1. Rb2PbI4 (C2/m): r2SCAN+SOC (remark: doubtful: it includes the strain energy of another functional's geometry) formation energy -1.41 eV per atom
2. Fe2CoPtNi2 (P4mm): PBEsol transverse speed of sound in a polycrystal 2.819 km/s, elastic Debye temperature 415.0 K
3. Hg2TeSe (Pmn21): rVV10 volume 31.6 Å³ per atom
4. Mg2Cd3ZnO6 (C2): mBEEF energy of mixing from Mg5ZnO6 and Cd5ZnO6 in the P-4m2 structure 8.233 meV/atom
5. TiRuFeGe (F-43m): revTPSS (remark: doubtful: the gap is so narrow that the bands may be inverted) hole mass (harmonic mean over directions) 0.221 m_e
6. NaAgLi2ZrO4 (Cm): r²SCAN static dielectric constant 13.4
7. AgAuCl4 (C2/c), -2% biaxial strain in the (001) plane: rVV10 energy relative to the unstrained cell 1.376 meV/atom, mean in-plane stress, positive in tension -0.473 GPa
8. AlGa$_{2}$La (P$\bar{3}$m1): PBEsol density of states within about 0.2 eV of the Fermi level 0.530 states/eV per atom
9. Ag$_{4}$AuCu$_{3}$Sb$_{4}$ (I$\bar{4}$2m): PBEsol volume 18.8 Å³ per atom
10. N$_{2}$RbV (I$\bar{4}$2d): r²SCAN (remark: doubtful) mean electronic relative permittivity 11.32, long-wavelength refractive index (mean over directions) 3.365
11. Nb$_{2}$TaW$_{5}$ (I4/mmm), on the lattice of TaW5Mo2: r2SCAN+SOC density of states within about 0.2 eV of the Fermi level 0.416 states/eV per atom
12. Mn$_{2}$OSe (I$\bar{4}$2d): PBEsol (remark: not the ground state) formation energy -0.61 eV per atom
13. Al$_{3}$Rh$_{2}$Ta (P4/mmm): r²SCAN volume 14.3 Å³ per atom
14. IrRhRuTa (Pmmm): HSE06 computed band gap 0.00 eV
15. KCN (potassium cyanide) (Pmmn): PBEsol highest zone-centre vibration of the computed cell 2098 cm⁻¹
16. CdHg2ZnS4 (Cm), -0.5% uniaxial strain along [100]: Stillinger-Weber (force field) energy relative to the unstrained cell 0.143 meV/atom, uniaxial stress, positive in tension -0.391 GPa
17. Gd3CsNa2S6 (C2/m): r²SCAN (remark: doubtful) electron effective mass 0.56 electron masses
18. AuBaGe$_{2}$In (I4mm), on the lattice of BaAuAlGe2: LDA density of states within about 0.2 eV of the Fermi level 0.324 states/eV per atom
19. Ag$_{2}$CdTe$_{4}$Zr (I$\bar{4}$2m): PET-OMat-S (machine-learned potential) volume 34.7 Å³ per atom
20. MnZrO3 (R-3): PBEsol magnetic moment 0.00 μB per atom
21. IMgO$_{6}$Tl (P312), at 16 GPa: PBEsol volume 11.0 Å³ per atom
22. ordered Cd$_{0.5}$Hg$_{0.25}$Zn$_{0.25}$Se$_{0.5}$S$_{0.5}$ (Pmm2): r²SCAN (remark: doubtful) hole mass (harmonic mean over directions) 0.245 m_e
23. SScSeY (Pm): MACE-MPA-0 (machine-learned potential) transverse speed of sound in a polycrystal 3.241 km/s, elastic Debye temperature 386.2 K
24. CdSe$_{2}$Sn (Pmmn): rVV10 (remark: doubtful) extinction coefficient at 589 nm 2.679